orthorhombic CaHfO3 in Pnma, #62
functional: QSGW
smallest direct gap from quasiparticle self-consistent GW: 8.29 eV

Se4SnSr2 in Ama2, #40
functional: QSGW
smallest direct gap from quasiparticle self-consistent GW: 3.84 eV